{"compound": "ZrTeS4", "space_group": "C2/m", "system": "sheet, 3 layers", "method": "HSE06+D3", "calculated band gap [eV]": 1.61}
{"compound": "Ba4AgIn", "space_group": "P4/mmm", "system": "(101) surface, 7.9 Å film", "method": "HSE06 hybrid DFT", "calculated band gap [eV]": 0.00}